DFT results

C<sub>3</sub>Cr<sub>2</sub>N<sub>3</sub>Zr<sub>4</sub> in P4mm, in the ferromagnetic phase by PBE => magnetic moment per atom 0.40 μB per atom